DFT results

Task: estimate the DFT-r2SCAN result for Sc2SbSe (R-3m) (-3.6% biaxial strain in the (11-20) plane).
Answer: out-of-plane strain ε⊥ for the (11-20) orientation 2.739 %

Q: What does DFT-HSE06 give for ordered In0.5Al0.5BP2 (P3m1, #156) ((0001) in-plane biaxial strain of -4.5%)?
A: The calculated VBM–CBM gap is 0.00 eV.

Q: What does HSE06+D3 give for SbSeCl (P63mc)?
A: The elastic tensor component C33 is 17.36 GPa, the elastic tensor component C44 is 5.24 GPa and the Poisson's ratio (Voigt–Reuss–Hill average) is 0.261.

Q: What does DFT-PBEsol give for Zn2Rh4HfMg (P4/mmm, #123) (ordered P4/mmm structure with 67% unlike-atom pairs)?
A: The average DOS within approximately ±0.4 eV of the Fermi level is 0.388 states/eV per atom and the energy measured from that of the P4/mmm ordering with an unlike-pair fraction of 100% is -0.695 meV atom⁻¹.